Crystal	Symmetry	System	Method	Remark	Result
pyridine adsorbed on aminated monoclinic HfO2(001), with 3.8 bridging NH2 and 3.8 bridging OH per nm²	-	associative (non-dissociative) adsorption at 0.95 nm⁻²	r²SCAN+rVV10	the surface is metastable, as it has a lower form	net Bader charge of the adsorbate 0.02 e; vacuum-level change caused by the adsorbate -0.93 eV
amorphous SiO2 with 4.1 Si-CH3 per nm²	-	O atom (in OH; bonded to H, and to Si of the surface; donating an H bond to O) of reacted H2O2 (split into OH (on Si) and CH4O (with CH3 from the slab, with no bond to the surface)), coverage 0.69 per nm²	r²SCAN ΔSCF on r²SCAN+rVV10 geometries	not checked against measurements; one small patch, and a learned potential made the glass; other products may be lower	ΔBE(O 1s) vs. O bonded to H and O in H2O2(g) -3.90 eV; initial-state part of the O 1s shift (relative to O bonded to H and O in gaseous H2O2) -2.43 eV; final-state (screening) part of the O 1s shift (relative to O bonded to H and O in gaseous H2O2) -1.47 eV
gaseous MoSF4	-	name: tetrafluorosulfidomolybdenum	r²SCAN-D4//ωB97X-D3(BJ)	not checked against measurements	ionisation energy (vertical) 11.68 eV; adiabatic IP (cation undergoes rearrangement) 11.06 eV; VEA 2.33 eV; EA (adiabatic) 2.91 eV; vertical photodetachment energy of the anion 3.17 eV
4H-carborundum	-	(B_Si + H_i) complex, 4H phase, q = 0, Si lattice site with 4 Si–C distances of 1.89–1.90 Å	r2SCAN	-	mean Bader charge on the 3 C atoms in the lower-valued of 2 groups at 1.9 Å from the defect centre -2.60 e; Bader charge of one C atom 1.9 Å from the defect center (higher value of the 2 types at that distance) -2.03 e; average Bader charge of 3 Si atoms 2.9 Å from the defect center 2.76 e; average Bader charge of 4 Si atoms 3.0 Å from the defect center 2.71 e; average Bader charge of 3 Si atoms 3.3 Å from the defect center 2.73 e; average Bader charge of 2 C atoms 4.8 Å from the defect center -2.72 e
the gas-phase dissociative electron attachment e⁻ + ZnEtI → ZnEt⁻ + I	-	-	r²SCAN-D4//ωB97X-D3(BJ)	not checked against measurements	thermochemical threshold at 0 K 2.73 eV
(001) surface of brookite (Pbca) TiO2	-	long axis a, with water at a chemical potential of -1.0 eV from a free molecule's energy at 0 K, lowest termination found	r²SCAN+rVV10	this method missed its lab check	surface energy 1.05 J/m²
half-Heusler MgCuSb	-	crystal structure from r2SCAN	r²SCAN + spin-orbit coupling + Boltzmann transport with a constant mean free path	the same calculation in r2SCAN missed its lab check	ordinary low-field Hall coefficient RH at 295 K (negative for electrons) -5.65 ×10⁻¹⁰ m³/C
V_O defect in amorphous Ga2O3	-	model 3 (180 atoms/cell)	r²SCAN + transition-state theory	a learned potential made the glass; not checked against measurements	log₁₀(D / cm² s⁻¹) in charge state +2 at 100 °C -22.6; log₁₀(D / cm² s⁻¹) in charge state +2 at 200 °C -18.3; log₁₀(D / cm² s⁻¹) in charge state +2 at 300 °C -15.5; log₁₀(D / cm² s⁻¹) in charge state +2 at 400 °C -13.5
α-aluminum(III) oxide	No. 167	Na_Al, most favourable atomic arrangement for each defect charge	HSEsol	not checked against measurements	algebraically smallest eigenvalue of Pij, the elastic dipole tensor, in the -2 charge state with EF at the valence-band edge (positive if the crystal expands) 2.8 eV; middle eigenvalue of the elastic dipole tensor, charge state -2, EF at the valence band maximum (positive for lattice expansion) 22.6 eV; largest elastic dipole eigenvalue at charge -2, Fermi energy at the valence-band maximum (positive if the lattice expands) 22.6 eV
first transition state in the aqueous cleavage of the Si-N bond of SiF3-NHSiH3 (a cluster model of silicon nitride) by acid hydrolysis with H3O⁺	-	3 further explicit waters, etchant at 1 mol/L, associative path; at this point: Si-O forms	B3LYP-D4/C-PCM	-	Si–N distance to the leaving group 1.683 Å; absolute value of the imaginary frequency 128 1/cm; internuclear distance of the nascent Si–O bond 2.300 Å; ∠(forming bond, bond to LG) 83 degrees
ruthenium monoaluminide	No. 221	Ag_Ru, chemical potentials bounded by the elemental phases or spontaneous vacancy formation, competing compounds not considered	r2SCAN	not checked against measurements	dissolution energy of Ag from bulk Ag (Ru-rich) 0.58 eV; dissolution energy of Ag from bulk Ag (Al-rich) -0.84 eV
Si–Si bond breaking by F⁻ attack on SiH(OH)2-SiH3 in water (cluster model for Si)	-	3 added explicit waters, c(etchant) = 1 mol/L, along the associative path	r²SCAN-D4/SMD//B3LYP-D4	this method missed its lab check; the change with temperature is unreliable	log10(k_Eyring/s⁻¹) per bond at 80 °C with 1 mol/L etchant 4.9